DFT results

WRe2N in P-6m2 by r2SCAN -> formation energy -0.2 eV per atom